## CaMgGeSiN4 [P1], 2/2 SL
HSE06+BSE results
refractive index at 589 nm with excitons: 2.328